crystal	case	functional	remark	work function of the adsorbate-covered surface [eV]
clean c-TaN(100) with a distorted structure	reacted SiH3 (split into SiH (on N and Ta) and 2 × H (on Ta)), adsorbed at an areal density of 0.65/nm²	r²SCAN on r²SCAN+rVV10 geometries	the thin slab distorts; the surface is metastable, as it has a lower form; other products may be lower	3.73